Calculated properties

According to PBEsol ΔSCF on r2SCAN+rVV10 geometries, an O atom (in OH; bonded to H, and to 4 Cu of the surface) of the adsorbed product of the step H2O → OH* + H* (H2O dissociates at a bond to H) on bare Cu(100) (coverage 0.99 per nm²) (remark: not checked against measurements; the product may have lower forms) has an O 1s BE shift from O with 2 bonded H neighbors in H2O vapor (WF of the adsorbate-free surface added) of -3.71 eV.
According to HSE06 ΔSCF on r2SCAN geometries, an O atom (neighbours Ga at 1.83 Å (which has 5 O), Ga at 1.92 Å (5 O), Ga at 1.96 Å (5 O); 2.17 Å from the defect) at an O vacancy holding one H (charge +1; as H on metal; the missing O was bonded to 3 Ga; nearest metals Ga at 1.6 Å, Ga at 2.8 Å, Ga at 3.0 Å, Ga at 3.1 Å and Ga at 3.3 Å) in amorphous-phase Ga2O3 (remark: not checked against measurements; a learned potential made the glass; without the cell's charged background, about 0.2 eV higher per unit of positive charge) has an O 1s chemical shift in binding energy, referenced to the average of all O sites in the defect-free film of 0.54 eV.
At the r2SCAN ΔSCF on HSE06 geometries level, an O atom (bonded to 2 Hf at 1.94 to 1.97 Å with an angle of 118°; 2.9 Å from the defect's centre; 6.2 Å into the amorphous HfO2 from the interface) at an O vacancy (charge 0; 5.5 Å into the amorphous HfO2 from the interface) in a stack of all-amorphous HfO2-on-In3GaZn2O8 stack (remark: atoms' shifts narrowly missed their lab check; one small model of the interface) shows an O 1s core-electron binding energy shift (ΔCEBE), zeroed at the interior average of the amorphous HfO2 film without the defect of -0.72 eV.
At the r2SCAN ΔSCF level, O on P's site next to Zn on Ga's site in zinc-blende GaP in F-43m (charge 0, atom: O with 3 Ga at 2.01 Å, part of the defect) (remark: such values missed their lab check; one k-point can split like atoms by about 0.3 eV) shows an O 1s binding energy minus that of oxygen substituting for phosphorus in charge state +1 of -0.25 eV, an initial-state O 1s binding-energy shift with respect to the O_P defect with charge +1 of -0.33 eV and a final-state component of the O 1s CLS (vs. O_P with q = +1) of 0.08 eV.
According to r2SCAN ΔSCF on r2SCAN+rVV10 geometries, an O atom (bonded to Ru, and to La of the surface; one of 3 alike) of intact adsorbed RuO4 on bare hexagonal La2O3(0001) surface (adsorbed at an areal density of 0.83/nm²) (remark: not checked against measurements; a little less sure, as it converged slowly) has an O 1s binding energy minus that of O bonded to Ru in gaseous RuO4 of -4.27 eV and an O 1s core-level shift minus its initial-state part, relative to O bonded to Ru in gas-phase RuO4 of -2.85 eV.
At the r2SCAN ΔSCF on HSE06 geometries level, an O atom (bonded to 4 Hf at 2.11 to 2.35 Å; 2.1 Å from the defect's centre; 1.6 Å into the amorphous HfO2 from the SiO2/HfO2 interface nearest the channel's upper face) at an O vacancy (charge 0; 3.5 Å into the amorphous HfO2 from the SiO2/HfO2 interface nearest the channel's upper face) in a stack of HfO2 on Si(110) with an interfacial SiO2 layer (remark: atoms' shifts narrowly missed their lab check; one small model of the interface) shows an O 1s CLS vs. the same atom with the defect absent of 0.09 eV.
According to PBEsol ΔSCF on r2SCAN+rVV10 geometries, an O atom (bonded to C and Ta; accepting an H bond from O; one of 5 alike) of intact adsorbed Ta(OMe)5 on hydroxylated α-cristobalite SiO2(101) (single silanols, 4.9 OH/nm²) (adsorbed at an areal density of 0.61/nm²) (remark: not checked against measurements) has a core-level O 1s binding-energy shift (relative to O bonded to C and Ta in gaseous Ta(OMe)5) of -0.22 eV.
According to HSE06 ΔSCF on r2SCAN geometries, an O atom (neighbours In at 2.10 Å (which has 5 O), In at 2.11 Å (6 O), In at 2.19 Å (6 O); 2.38 Å from the defect) at interstitial H (charge -1; as H on metal; nearest metals In at 1.8 Å, In at 2.1 Å, In at 2.8 Å, In at 3.1 Å and In at 3.2 Å) in amorphous In-Zn-O with In:Zn = 5:1 (remark: not checked against measurements; a learned potential made the glass; usually not the lowest form at this charge; without the cell's charged background, about 0.2 eV higher per unit of positive charge) has an O 1s chemical shift in binding energy, referenced to the average of all O sites in the defect-free film of -1.03 eV.
At the PBEsol ΔSCF on HSE06 geometries level, an O atom (bonded to 3 Zn at 2.00 to 2.07 Å and 1 In at 2.17 Å; 6.0 Å from the defect's centre; 6.9 Å into the amorphous InGaZn4O7 from the interface) at N on O's site with added H (charge +3; spin moment 1 μB; 5.8 Å into the amorphous InGaZn4O7 from the interface) in a stack of all-amorphous Al2O3-on-InGaZn4O7 stack (remark: atoms' shifts narrowly missed their lab check; one small model of the interface; the mean of any spin-split line; includes a wider rearrangement of the stack; atoms move off their sites) shows an O 1s core-electron binding energy shift (ΔCEBE), zeroed at the interior average of the amorphous InGaZn4O7 film without the defect of -0.01 eV.
According to r2SCAN ΔSCF, an O atom (bonded to 1 Mg at 2.06 Å and 3 Zr at 2.10 to 2.30 Å; bonded to the added Mg; 4.4 Å into the monoclinic ZrO2(010) from the electrode's outer plane) at Mg on Zr's site (3.2 Å into the monoclinic ZrO2(010) from the electrode's outer plane) in a stack of TiN(001)/m-ZrO2(010)/TiN(001) stack with 5.5 extra O atoms per nm² (remark: atoms' shifts narrowly missed their lab check; one small model of the interface; includes a wider rearrangement of the stack; the shift's zero is unsure by a few tenths of an eV) has a binding-energy shift of the O 1s photoelectron line from its mean position in defect-free m-ZrO2(010) at 3–5.5 Å from the metal of 0.14 eV.
According to PBEsol ΔSCF on r2SCAN geometries, Pb_Mg in B1 MgO (charge +2, atom: O with 5 Mg at 2.12 to 2.17 Å and 1 Pb at 2.14 Å, 2.1 Å from the defect) (remark: such values missed their lab check) has an O 1s core-electron binding energy shift (ΔCEBE) relative to the pristine lattice of 1.38 eV.
According to LAK ΔSCF on r2SCAN geometries, an O atom (neighbours Ga at 1.84 Å (which has 4 O), Ga at 1.88 Å (3 O), Zn at 1.94 Å (4 O); 2.94 Å from the defect) at an O vacancy (charge 0; the missing O was bonded to 3 Ga; nearest metals Ga at 1.4 Å, Ga at 1.9 Å, Ga at 2.7 Å, Zn at 3.2 Å and Ga at 3.5 Å) in amorphous Ga-Zn-O with Ga:Zn = 2:1 (remark: not checked against measurements; a learned potential made the glass) has an O 1s chemical shift in binding energy, referenced to the average of all O sites in the defect-free film of -0.77 eV.
According to HSE06 ΔSCF on r2SCAN+rVV10 geometries, an O atom (in C3H8AlO2; bonded to C and Al; accepting an H bond from O) of the adsorbed product of the step O-AlMe(OiPr)* + H2O → O-Al(OH)(OiPr)* + CH4 (earlier: AlMe2(OiPr) monomer binds at O-H and loses Me as CH4) on amorphous Ta2O5 surface with OH at an areal density of 4.7 nm⁻² (adsorbed at an areal density of 0.79/nm²) (remark: not checked against measurements; one small patch, and a learned potential made the glass; the surface is metastable, as it has a lower form; the product may have lower forms) has an O 1s BE shift (ref. O bound to C and Al in DMAI vapor) of -1.04 eV.
According to r2SCAN ΔSCF on r2SCAN+rVV10 geometries, an O atom (bonded to C and Si) of intact adsorbed Si(OEt)4 on clean m-ZrO2(-111) (adsorbed at an areal density of 0.75/nm²) (remark: not checked against measurements) has a ΔBE(O 1s) vs. O bonded to C and Si in TEOS(g) of -0.41 eV, an initial-state part of the O 1s shift (relative to O bonded to C and Si in gaseous Si(OEt)4) of 0.64 eV and a final-state (screening) part of the O 1s shift (relative to O bonded to C and Si in gaseous Si(OEt)4) of -1.05 eV.
At the HSE06 ΔSCF on r2SCAN geometries level, an O atom (of a hydroxyl; neighbours Zn at 1.96 Å (which has 4 O), Zn at 1.96 Å (4 O), Zn at 2.19 Å (5 O); H at 0.978 Å; 0.98 Å from the defect) at interstitial H (charge +1; as a hydroxyl; nearest metals Zn at 2.4 Å, Zn at 2.5 Å, Zn at 2.5 Å, In at 2.6 Å and In at 3.0 Å) in amorphous oxide with a metal composition of In:Ga:Zn = 2:1:2 (remark: a learned potential made the glass; includes a lasting rearrangement of the glass; without the cell's charged background, about 0.2 eV higher per unit of positive charge) shows an O 1s chemical shift in binding energy, referenced to the average of all O sites in the defect-free film of 1.42 eV.
According to LAK ΔSCF on r2SCAN geometries, an O atom (of a hydroxyl; neighbours Zn at 2.01 Å (which has 4 O), Zn at 2.01 Å (4 O), Zn at 2.04 Å (4 O); H at 0.977 Å; 0.98 Å from the defect) at interstitial H (charge +1; as a hydroxyl; nearest metals Zn at 2.4 Å, Zn at 2.5 Å, Zn at 2.6 Å, Zn at 2.6 Å and Ga at 2.8 Å) in amorphous Ga-Zn oxide (Ga:Zn = 1:5) (remark: a learned potential made the glass; without the cell's charged background, about 0.2 eV higher per unit of positive charge) has an O 1s chemical shift in binding energy, referenced to the average of all O sites in the defect-free film of 1.67 eV.
At the r2SCAN ΔSCF level, Si on Hf's site next to Sr on Hf's site in monoclinic HfO2 in P21/c (charge -2, atom: O with 1 Si at 1.66 Å, 1 Hf at 2.08 Å and 1 Sr at 2.41 Å, 1.7 Å from the defect) (remark: such values missed their lab check) shows an oxygen 1s core-electron binding energy minus its value at the same site in the defect-free lattice of 0.13 eV, a ΔEB(O 1s) relative to the perfect-crystal O site average of -0.11 eV, an initial-state contribution to the O 1s core-level shift relative to the same site in the perfect crystal of -0.23 eV and a final-state contribution to the O 1s core-level shift relative to the same site in the perfect crystal of 0.36 eV.
At the r2SCAN ΔSCF level, an O atom (neighbours Zn at 1.93 Å (which has 4 O), Zn at 2.02 Å (4 O), Zn at 2.06 Å (4 O), In at 2.14 Å (5 O)) in amorphous In-Zn oxide (In:Zn = 2:1) (defect-free, quenched sample 8) (remark: not checked against measurements; a learned potential made the glass) shows an O 1s chemical shift in binding energy, referenced to the average of all O sites in the defect-free film of 0.45 eV.
At the r2SCAN ΔSCF on HSE06 geometries level, an O atom (bonded to 3 Al at 1.78 to 1.88 Å; 2.6 Å from the defect's centre; 5.4 Å into the amorphous Al2O3 from the interface) at an O vacancy (charge -2; 5.2 Å into the amorphous Al2O3 from the interface) in a stack of amorphous Al2O3 on amorphous SiO2 (remark: atoms' shifts narrowly missed their lab check; one small model of the interface) shows an O 1s core-electron binding energy shift (ΔCEBE), zeroed at the interior average of the amorphous Al2O3 film without the defect of -0.83 eV.
According to HSE06 ΔSCF, an O atom (bonded to 3 Al at 1.77 to 1.84 Å; 4.7 Å into the amorphous Al2O3 from the interface) in a stack of all-amorphous Al2O3-on-In3GaZn2O8 stack (remark: atoms' shifts narrowly missed their lab check; one small model of the interface) has an O 1s BE shift (reference: mean peak position inside the amorphous Al2O3 film) of 0.47 eV.
At the r2SCAN ΔSCF level, an O atom (neighbours In at 2.20 Å (which has 6 O), In at 2.22 Å (6 O), In at 2.23 Å (5 O), In at 2.28 Å (5 O); 2.51 Å from the defect) at interstitial H (charge -1; as H on metal; nearest metals In at 1.9 Å, In at 1.9 Å, Ga at 3.2 Å, Ga at 3.3 Å and Ga at 3.3 Å) in amorphous In-Ga-Zn oxide (In:Ga:Zn = 3:1:1) (remark: not checked against measurements; a learned potential made the glass; usually not the lowest form at this charge; without the cell's charged background, about 0.2 eV higher per unit of positive charge) shows an O 1s chemical shift in binding energy, referenced to the average of all O sites in the defect-free film of -0.44 eV.
According to HSE06 ΔSCF on r2SCAN geometries, an O atom (neighbours Ga at 1.82 Å (which has 4 O), Ga at 1.90 Å (3 O), Zn at 1.98 Å (4 O); 2.97 Å from the defect) at an O vacancy with one H 2.1 Å away (charge -1; as H on metal; the missing O was bonded to 3 Ga; the metals nearest to the vacant site are Ga at 1.5 Å, Ga at 1.6 Å, Ga at 2.1 Å, Ga at 3.2 Å and Zn at 3.3 Å) in amorphous Ga-Zn-O with Ga:Zn = 5:1 (remark: not checked against measurements; a learned potential made the glass; metals trap two of the electrons; without the cell's charged background, about 0.2 eV higher per unit of positive charge) has an O 1s chemical shift in binding energy, referenced to the average of all O sites in the defect-free film of -0.43 eV.